Mg$_2$Zn$_3$Ga$_4$(110) surface in Fmmm, thickness t = 8.8 Å by PBEsol (remark: doubtful: the cells may differ in a second way, such as a distortion that only some of them made, so their differences needn't come from the stated change) => electronic DOS in a window of about ±0.2 eV centered on the Fermi energy 0.331 states/eV per atom
Ta2NbWC3 in R3m, (11-20) surface, 7.7 Å film by optPBE-vdW => electronic DOS in a window of about ±0.2 eV centered on the Fermi energy 0.682 states/eV per atom
Au$_2$AgZn(11$\bar{2}$0) surface in R$\bar{3}$m, thickness t = 7.2 Å by HSE06 (remark: doubtful) => electronic DOS in a window of about ±0.2 eV centered on the Fermi energy 0.260 states/eV per atom
RhCo3 in Pm-3m, (311) surface, 4.3 Å film by r2SCAN => electronic DOS in a window of about ±0.2 eV centered on the Fermi energy 0.843 states/eV per atom, spin polarization P close to the Fermi level -72.53 %, maximum local spin moment 2.192 Bohr magnetons
Ni$_2$AuSn$_2$ in P3m1 by LDA => electronic DOS in a window of about ±0.2 eV centered on the Fermi energy 0.412 states/eV per atom
Ti2Ni2GeSi in Pmc21, (010) surface, 7.0 Å film by HISS => electronic DOS in a window of about ±0.2 eV centered on the Fermi energy 0.585 states/eV per atom
SrAu$_2$Ge$_2$ in P4/nmm by PBEsol => electronic DOS in a window of about ±0.2 eV centered on the Fermi energy 0.415 states/eV per atom
IrRhZnGa(110) surface in F$\bar{4}$3m, thickness t = 8.5 Å by LDA (remark: doubtful) => electronic DOS in a window of about ±0.2 eV centered on the Fermi energy 0.568 states/eV per atom